First-principles data

CaLa2YTe4 in P2/m was studied in r²SCAN+rVV10, where its ΔEf equals -1.8 eV atom⁻¹.
Within r2SCAN, TaAgAu2 in R3m is found to have a ΔEf of 0.0 eV atom⁻¹.
ScTiP in P4/nmm was studied in r2SCAN, where its ΔEf equals -1.2 eV atom⁻¹.
MgNi4Ge6 in I-42m was studied in r2SCAN, where its ΔEf equals -0.1 eV atom⁻¹.
Within r²SCAN+U+rVV10, MnSnGe2Br8 in P-1 is found to have a ΔEf of -0.8 eV atom⁻¹.
BaCu2MnCl8 in C2/m was studied in r²SCAN+U+rVV10, where its ΔEf equals -1.4 eV atom⁻¹.
Na3TiF7 in Cm was studied in r2SCAN, where its ΔEf equals -3.3 eV atom⁻¹.
SrPtZn2Al in Imm2 was studied in r2SCAN, where its ΔEf equals -0.6 eV atom⁻¹.